Computed values

yttrium osmium boride (Y3Os8B6) (space group Fmmm), r2SCAN-relaxed structure, a < b < c; HSE06 + Boltzmann transport with a constant mean free path (remark: the same calculation in r2SCAN missed its lab check); ordinary Hall coefficient R_0 at 295 K in a weak field parallel to a (negative for electron-like carriers) 1.92 ×10⁻¹⁰ m³/C; ordinary low-field Hall coefficient R_H for B ∥ b at 295 K (negative for electrons) 9.09 ×10⁻¹⁰ m³/C; low-field ordinary Hall coefficient R_H at 295 K for B ∥ c -3.19 ×10⁻¹⁰ m³/C; directional mean of the ordinary Hall coefficient for ω_cτ ≪ 1 at 295 K (R_H < 0 for electrons) 2.60 ×10⁻¹⁰ m³/C
Nb3AsTe3 (space group P63/m), r2SCAN-optimized geometry; r²SCAN + Boltzmann transport with a constant mean free path (remark: this method missed its lab check; so anisotropic that a polycrystal's value can lie far from the mean); ordinary Hall coefficient R_0 at 295 K in a weak field parallel to a (negative for electron-like carriers) -10.4 ×10⁻¹⁰ m³/C; low-field ordinary Hall coefficient R_H at 295 K for B ∥ c -26.7 ×10⁻¹⁰ m³/C; directional mean of the ordinary Hall coefficient for ω_cτ ≪ 1 at 295 K (R_H < 0 for electrons) -15.8 ×10⁻¹⁰ m³/C
intermetallic Cs5Hg19 (space group I4/m), r2SCAN-optimized geometry; PBEsol + Boltzmann transport with a constant relaxation time (remark: the same calculation in r2SCAN missed its lab check on Hall coefficients for a constant mean free path); ordinary Hall coefficient R_0 at 295 K in a weak field parallel to a (negative for electron-like carriers) -33.6 ×10⁻¹⁰ m³/C; low-field ordinary Hall coefficient R_H at 295 K for B ∥ c -17.9 ×10⁻¹⁰ m³/C; directional mean of the ordinary Hall coefficient for ω_cτ ≪ 1 at 295 K (R_H < 0 for electrons) -28.4 ×10⁻¹⁰ m³/C
intermetallic LiPtGa2 (space group Fm-3m); PBEsol + Boltzmann transport with electron-phonon scattering (remark: the same calculation in r2SCAN missed its lab check on Hall coefficients for a constant mean free path); ordinary R_H (295 K, B → 0) 1.21 ×10⁻¹⁰ m³/C; 295 K carrier Hall mobility (phonon scattering only) 12 cm²/Vs
scandium osmium boride (ScOs3B4) (space group Cmcm), r2SCAN-optimized geometry with lattice parameters a < c < b; r²SCAN+SOC + Boltzmann transport with a constant relaxation time (remark: the same calculation in r2SCAN missed its lab check on Hall coefficients for a constant mean free path; the mean Hall coefficient's sign depends on the scattering that is assumed; so anisotropic that a polycrystal's value can lie far from the mean; numerically unsure, as it hardly conducts in one direction); ordinary Hall coefficient R_0 at 295 K in a weak field parallel to a (negative for electron-like carriers) 4.83 ×10⁻¹⁰ m³/C; ordinary low-field Hall coefficient R_H for B ∥ b at 295 K (negative for electrons) -0.187 ×10⁻¹⁰ m³/C; low-field ordinary Hall coefficient R_H at 295 K for B ∥ c -9.84 ×10⁻¹⁰ m³/C; directional mean of the ordinary Hall coefficient for ω_cτ ≪ 1 at 295 K (R_H < 0 for electrons) -1.73 ×10⁻¹⁰ m³/C
intermetallic Hf5Rh2In4 (space group Pbam), crystal structure from r2SCAN, cell edges c, a, b in order of increasing length; LAK + Boltzmann transport with a constant mean free path (remark: the same calculation in r2SCAN missed its lab check; the mean Hall coefficient's sign depends on the scattering that is assumed; may not be converged; so anisotropic that a polycrystal's value can lie far from the mean); ordinary Hall coefficient R_0 at 295 K in a weak field parallel to a (negative for electron-like carriers) -4.57 ×10⁻¹⁰ m³/C; ordinary low-field Hall coefficient R_H for B ∥ b at 295 K (negative for electrons) -5.56 ×10⁻¹⁰ m³/C; low-field ordinary Hall coefficient R_H at 295 K for B ∥ c -5.26 ×10⁻¹⁰ m³/C; directional mean of the ordinary Hall coefficient for ω_cτ ≪ 1 at 295 K (R_H < 0 for electrons) -5.13 ×10⁻¹⁰ m³/C
intermetallic Mg3Pt2Al (space group Fd-3m), r2SCAN-optimized geometry; r²SCAN + Boltzmann transport with a constant mean free path (remark: this method missed its lab check; the bands' parts of the mean Hall coefficient nearly cancel, so unequal scattering could change even its sign); ordinary R_H (295 K, B → 0) -0.824 ×10⁻¹⁰ m³/C
intermetallic TaPd (space group P4/nmm), r2SCAN-optimized geometry; HSE06 + Boltzmann transport with a constant mean free path (remark: the same calculation in r2SCAN missed its lab check; a component's sign depends on the scattering that is assumed; so anisotropic that a polycrystal's value can lie far from the mean); ordinary Hall coefficient R_0 at 295 K in a weak field parallel to a (negative for electron-like carriers) 1.49 ×10⁻¹⁰ m³/C; low-field ordinary Hall coefficient R_H at 295 K for B ∥ c -0.009 ×10⁻¹⁰ m³/C; directional mean of the ordinary Hall coefficient for ω_cτ ≪ 1 at 295 K (R_H < 0 for electrons) 0.991 ×10⁻¹⁰ m³/C
platinum tin phosphide (Pt5SnP) (space group P4/mmm), r2SCAN-optimized geometry; LAK + Boltzmann transport with a constant relaxation time (remark: the same calculation in r2SCAN missed its lab check on Hall coefficients for a constant mean free path; the lattice has imaginary phonons at 295 K in one or more functionals; a component's sign depends on the scattering that is assumed); ordinary Hall coefficient R_0 at 295 K in a weak field parallel to a (negative for electron-like carriers) 1.23 ×10⁻¹⁰ m³/C; low-field ordinary Hall coefficient R_H at 295 K for B ∥ c -2.84 ×10⁻¹⁰ m³/C; directional mean of the ordinary Hall coefficient for ω_cτ ≪ 1 at 295 K (R_H < 0 for electrons) -0.129 ×10⁻¹⁰ m³/C
AlB2-type TaB2 (space group P6/mmm); PBEsol + Boltzmann transport with electron-phonon scattering (remark: the same calculation in r2SCAN missed its lab check on Hall coefficients for a constant mean free path); ordinary Hall coefficient R_0 at 295 K in a weak field parallel to a (negative for electron-like carriers) -1.05 ×10⁻¹⁰ m³/C; low-field ordinary Hall coefficient R_H at 295 K for B ∥ c -0.900 ×10⁻¹⁰ m³/C; directional mean of the ordinary Hall coefficient for ω_cτ ≪ 1 at 295 K (R_H < 0 for electrons) -0.998 ×10⁻¹⁰ m³/C; Hall mobility μ_H limited by electron-phonon scattering (T = 295 K, from orientationally averaged quantities) 11 cm²/Vs
platinum thallium silicide (Pt5TlSi) (space group P4/mmm), r2SCAN-optimized geometry; r²SCAN+SOC + Boltzmann transport with a constant mean free path (remark: the same calculation in r2SCAN missed its lab check); ordinary Hall coefficient R_0 at 295 K in a weak field parallel to a (negative for electron-like carriers) 6.00 ×10⁻¹⁰ m³/C; low-field ordinary Hall coefficient R_H at 295 K for B ∥ c 2.53 ×10⁻¹⁰ m³/C; directional mean of the ordinary Hall coefficient for ω_cτ ≪ 1 at 295 K (R_H < 0 for electrons) 4.84 ×10⁻¹⁰ m³/C
Ca2Os3B5 (space group C2), r2SCAN structure, axes b < c < a; r²SCAN+SOC + Boltzmann transport with a constant mean free path (remark: the same calculation in r2SCAN missed its lab check; the mean Hall coefficient's sign depends on the scattering that is assumed); directional mean of the ordinary Hall coefficient for ω_cτ ≪ 1 at 295 K (R_H < 0 for electrons) 0.254 ×10⁻¹⁰ m³/C
strontium palladium oxide (SrPd3O4) (space group Pm-3n), r2SCAN-optimized geometry; r²SCAN + Boltzmann transport with a constant mean free path (remark: this method missed its lab check; it has a gap, or nearly one, in some functional, so may be no metal; the bands' parts of the mean Hall coefficient nearly cancel, so unequal scattering could change even its sign); ordinary R_H (295 K, B → 0) 2.41 ×10⁻¹⁰ m³/C
niobium nickel phosphide (Nb5Ni4P4) (space group I4/m), r2SCAN-optimized geometry; r²SCAN + Boltzmann transport with a constant relaxation time (remark: this method missed its lab check on Hall coefficients for a constant mean free path; a component's sign depends on the scattering that is assumed); ordinary Hall coefficient R_0 at 295 K in a weak field parallel to a (negative for electron-like carriers) 0.508 ×10⁻¹⁰ m³/C; low-field ordinary Hall coefficient R_H at 295 K for B ∥ c -0.767 ×10⁻¹⁰ m³/C; directional mean of the ordinary Hall coefficient for ω_cτ ≪ 1 at 295 K (R_H < 0 for electrons) 0.083 ×10⁻¹⁰ m³/C
intermetallic KGa (space group Pnma), r2SCAN-optimized geometry with lattice parameters b < c < a; HSE06 + Boltzmann transport with a constant relaxation time (remark: the same calculation in r2SCAN missed its lab check on Hall coefficients for a constant mean free path; this method found a gap on its coarse mesh, which may be false; the mean Hall coefficient's sign depends on the scattering that is assumed; may not be converged; so anisotropic that a polycrystal's value can lie far from the mean; numerically unsure, as it hardly conducts in one direction); ordinary Hall coefficient R_0 at 295 K in a weak field parallel to a (negative for electron-like carriers) 22.1 ×10⁻¹⁰ m³/C; ordinary low-field Hall coefficient R_H for B ∥ b at 295 K (negative for electrons) -35.5 ×10⁻¹⁰ m³/C; low-field ordinary Hall coefficient R_H at 295 K for B ∥ c 22.6 ×10⁻¹⁰ m³/C; directional mean of the ordinary Hall coefficient for ω_cτ ≪ 1 at 295 K (R_H < 0 for electrons) 3.08 ×10⁻¹⁰ m³/C
LuNiSn4 (space group Cmmm), r2SCAN structure, axes a < c < b; r²SCAN + Boltzmann transport with a constant relaxation time (remark: this method missed its lab check on Hall coefficients for a constant mean free path; a component's sign depends on the scattering that is assumed; so anisotropic that a polycrystal's value can lie far from the mean); ordinary Hall coefficient R_0 at 295 K in a weak field parallel to a (negative for electron-like carriers) 10.0 ×10⁻¹⁰ m³/C; ordinary low-field Hall coefficient R_H for B ∥ b at 295 K (negative for electrons) -0.256 ×10⁻¹⁰ m³/C; low-field ordinary Hall coefficient R_H at 295 K for B ∥ c 8.66 ×10⁻¹⁰ m³/C; directional mean of the ordinary Hall coefficient for ω_cτ ≪ 1 at 295 K (R_H < 0 for electrons) 6.13 ×10⁻¹⁰ m³/C